Calculated properties

DFT-HSE06 run on In2CuAg [Amm2] (remark: doubtful: it includes the strain energy of another functional's geometry) finished: heat of formation = 0.01 eV/atom